Simulation summary

According to r2SCAN, rhombohedral Ag2FeSe8Sn3 (R-3m) has a bulk over shear modulus of 2.97, a longitudinal sound speed of 3.80 km/s, a transverse sound speed of 1.83 km/s, a mean sound speed of 2.06 km/s, a Debye temperature of 209 K and a minimum lattice thermal conductivity of 0.48 W/(m K).